Calculated properties

HCl-covered tetragonal SrTiO₃(001), SrO-terminated, at 14.9 HCl per nm², starting from the bare surface, A = 1.21 nm² per surface cell; r2SCAN+rVV10 (remark: a lower structure may exist; a rebuilt layer, which a real surface needn't reach); number of severed backbonds in the slab cell 46
F-adsorbed Ru(101̄0) (θ = 13.1 F/nm², initially adsorbate-free surface), A = 0.92 nm² per surface cell; r2SCAN+rVV10 (remark: r2SCAN+rVV10's magnetism here may be an artefact); number of severed backbonds in the slab cell 0
Cl-adsorbed Au(111) (θ = 1.1 Cl/nm², initially adsorbate-free surface), A = 0.87 nm² per surface cell; r2SCAN+rVV10; number of severed backbonds in the slab cell 0
bare RuAl(110) following chlorine adsorption, 16.0 × 10¹⁴ cm⁻² Cl added, A = 1.00 nm² per surface cell; r2SCAN+rVV10 (remark: a rebuilt layer, which a real surface needn't reach; r2SCAN+rVV10's magnetism here may be an artefact); number of severed backbonds in the slab cell 33
F/H-terminated GaN(101̄0) (F on every top Ga, H on every top N) with 8.1 HF nm⁻² adsorbed, A = 0.99 nm² per surface cell; r2SCAN+rVV10 (remark: a rebuilt layer, which a real surface needn't reach); number of severed backbonds in the slab cell 6
Si(111)-(2×2) adatom/rest-atom model + 2.0 HF/nm² (adsorbed on the bare surface), A = 1.53 nm² per surface cell; r2SCAN+rVV10 (remark: a rebuilt layer, which a real surface needn't reach); number of severed backbonds in the slab cell 6
H-terminated Ge(100)-(2×1), one H per dimer atom, with 3.1 HCl per nm² adsorbed, A = 1.28 nm² per surface cell; r2SCAN+rVV10 (remark: a rebuilt layer, which a real surface needn't reach); number of severed backbonds in the slab cell 5
initially bare Ag(100), after adsorbing 0.8 O per nm², 1.33 nm² cell; r2SCAN+rVV10; number of severed backbonds in the slab cell 0
initially bare cubic TaN(100), after replacing 2.6 N per nm² by 2 O each, 0.77 nm² cell; r2SCAN+rVV10 (remark: a rebuilt layer, which a real surface needn't reach; r2SCAN+rVV10's magnetism here may be an artefact; the starting surface has a lower form); number of severed backbonds in the slab cell 17
fluorinated (0001)-oriented α-phase Al₂O₃ with 15.3 bridging F nm⁻², loaded with 2.9 HF nm⁻², A = 1.37 nm² per surface cell; r2SCAN+rVV10 (remark: a rebuilt layer, which a real surface needn't reach); number of severed backbonds in the slab cell 7
initially bare monoclinic WO₃ (001) surface at a HCl coverage of 2.8 nm⁻², A = 1.08 nm² per surface cell; r2SCAN+rVV10; number of severed backbonds in the slab cell 0
4H-SiC(0001):H (one H per top Si atom) following adsorption of 3.1 HCl per square nanometre, A = 0.98 nm² per surface cell; r2SCAN+rVV10 (remark: a rebuilt layer, which a real surface needn't reach; on the hexagonally stacked one of this polytype's two terraces); number of severed backbonds in the slab cell 5